Calculated properties

Task: estimate the r2SCAN meta-GGA result for Au hopping between interstitial positions in hexagonal lanthanum sesquioxide (P$\bar{3}$m1) (path: the lowest for long-range travel within one plane, charge +1) (remark: not checked against measurements).
Answer: diffusion barrier 0.42 eV

Task: estimate the PBEsol on r2SCAN geometries result for Li migration by the vacancy mechanism in RhAl (Pm-3m) (on Al's site, paired with a vacancy of Al) (remark: not checked against measurements; activation energies built on it missed their lab check).
Answer: 3D migration barrier 2.22 eV and highest saddle-point energy for solute jumps, relative to the most stable solute–vacancy pair 1.74 eV

Task: estimate the GGA-PBEsol result for O hopping between interstitial positions in zinc-blende ZnTe (path: the lowest for long-range travel, charge 0) (remark: not checked against measurements).
Answer: diffusion barrier 0.68 eV, pressure derivative of the migration barrier, dE_m/dP -0.1 Å3, strain derivative of the migration barrier for biaxial strain in the (001) plane (tensile positive), minimum over orientations -17 meV/%, strain derivative of the migration barrier for biaxial strain in the (001) plane (tensile positive), maximum over orientations 34 meV/%, minimum strain derivative of the migration barrier over orientations, uniaxial stress along [110] (tensile strain positive) -8 meV/% and maximum strain derivative of the migration barrier over orientations, uniaxial stress along [110] (tensile strain positive) 20 meV/%

Task: estimate the optB86b-vdW on r2SCAN geometries result for Re migration by the interstitial mechanism in WN (Pm-3m) (remark: not checked against measurements).
Answer: 3D migration barrier 5.12 eV, dissolution energy of Re at the rate-limiting saddle point (reference: bulk rhenium) 6.43 eV, relative energy of the true interstitial configuration, referenced to the most stable configuration with the atom on a host site 0.23 eV and migration barrier for purely interstitial diffusion, without occupying a host lattice site 9.16 eV